{"formula": "monoclinic ZrO2", "sg": "P21/c", "case": "Cl on O's site next to Ta on Zr's site, charge +1, spin 1/2, on the O site with 3 Zr at a mean 2.09 Å, about C1 symmetry, nucleus: Zr with 7 O at 2.04 to 2.32 Å, 4.0 Å from the atom with the most spin", "xc": "HSE", "remark": "hardly checked against measurements for such a metal; the isotropic part is numerically unsure by about 3 MHz; the isotropic part lacks core polarization", "⁹¹Zr principal hyperfine coupling constant of smallest magnitude [MHz]": 3.12, "intermediate-magnitude principal value of the ⁹¹Zr hyperfine tensor [MHz]": 3.79, "largest-magnitude principal value of the ⁹¹Zr hyperfine tensor [MHz]": 5.19}